First-principles data

1. CdGaAsS in I212121, no. 24: AMSET (on r2SCAN's bands) μe in the photodiode 812.3 cm²/(V s), hole drift mobility in the photodiode 88.9 cm²/(V s)
2. ZIS (ZnIn2S4) in P2/m, no. 10: AMSET (on r2SCAN's bands) μe in the photodiode 163.8 cm²/(V s), hole drift mobility in the photodiode 9.3 cm²/(V s)
3. BaInGaS4 in I-4, no. 82, wavelength: 266, thickness: 1200, diameter: 40, bias: 3, gap: HSE06, bands: semilocal: AMSET (on r2SCAN's bands) μe in the photodiode 46.8 cm²/(V s), hole drift mobility in the photodiode 7.0 cm²/(V s)
4. MgSn2O5 in Cmc21, no. 36, wavelength: 266, thickness: 1000, diameter: 30, bias: 2, gap: HSE06, bands: semilocal: AMSET (on r2SCAN's bands) μe in the photodiode 161.2 cm²/(V s), hole drift mobility in the photodiode 12.9 cm²/(V s)
5. Zn4Ga5Al3O16 in Pmma: AMSET (on r2SCAN's bands) μe in the photodiode 209.7 cm²/(V s), hole drift mobility in the photodiode 11.2 cm²/(V s)
6. RbNbS2 in P-6m2, no. 187, wavelength: 850, thickness: 1500, diameter: 20, bias: 2, gap: HSE06, bands: hse06: AMSET (on HSE06's bands) μe in the photodiode 104.6 cm²/(V s), hole drift mobility in the photodiode 145.0 cm²/(V s)
7. SrPb4Te5 in I4/mmm, no. 139: AMSET (on HSE06's bands) μe in the photodiode 455.8 cm²/(V s), hole drift mobility in the photodiode 149.7 cm²/(V s)
8. HgGaAlSiAs4 in I-4, wavelength: 940, thickness: 600, diameter: 5, bias: 1.2, gap: HSE06, bands: hse06: AMSET (on HSE06's bands) μe in the photodiode 2214.4 cm²/(V s), hole drift mobility in the photodiode 312.6 cm²/(V s)
9. Ba3Mg6Bi5Sb in P-3m1, no. 164, wavelength: 980, thickness: 1000, diameter: 20, bias: 1, gap: HSE06, bands: hse06: AMSET (on HSE06's bands) μe in the photodiode 86.0 cm²/(V s), hole drift mobility in the photodiode 146.1 cm²/(V s)
10. PbSn7O16 in Fmmm, no. 69, wavelength: 355, thickness: 2000, diameter: 50, bias: 3, gap: HSE06, bands: semilocal, shift: 0.2: AMSET (on r2SCAN's bands) (remark: with an input set by hand) μe in the photodiode 292.9 cm²/(V s), hole drift mobility in the photodiode 14.1 cm²/(V s)
11. Bi2ZrO4F2 in I4/mmm, no. 139, wavelength: 248, thickness: 2000, diameter: 80, bias: 5, gap: HSE06, bands: semilocal: AMSET (on r2SCAN's bands) μe in the photodiode 38.3 cm²/(V s), hole drift mobility in the photodiode 6.9 cm²/(V s)
12. AgMg2AlTe4 in I-4, no. 82, wavelength: 355, thickness: 2000, diameter: 80, bias: 5, gap: HSE06, bands: semilocal: AMSET (on r2SCAN's bands) μe in the photodiode 339.8 cm²/(V s), hole drift mobility in the photodiode 43.5 cm²/(V s)
13. MgIn2S4 in Fd-3m, wavelength: 248, thickness: 2000, diameter: 50, bias: 3, gap: HSE06, bands: semilocal: AMSET (on r2SCAN's bands) μe in the photodiode 69.6 cm²/(V s), hole drift mobility in the photodiode 6.7 cm²/(V s)
14. Cd2GeSiAs4 in I-4, wavelength: 850, thickness: 800, diameter: 10, bias: 2.8, gap: HSE06, bands: hse06: AMSET (on HSE06's bands) μe in the photodiode 3758.0 cm²/(V s), hole drift mobility in the photodiode 470.0 cm²/(V s)
15. BiSbSeS3 in C2/m, no. 12, wavelength: 530, thickness: 500, diameter: 5, bias: 0, gap: HSE06, bands: semilocal: AMSET (on r2SCAN's bands) μe in the photodiode 18.7 cm²/(V s), hole drift mobility in the photodiode 53.1 cm²/(V s)
16. yttrium oxysulphide (Y2O2S) in Immm, no. 71, wavelength: 266, thickness: 1000, diameter: 30, bias: 2, gap: HSE06, bands: semilocal: AMSET (on r2SCAN's bands) μe in the photodiode 28.3 cm²/(V s), hole drift mobility in the photodiode 5.2 cm²/(V s)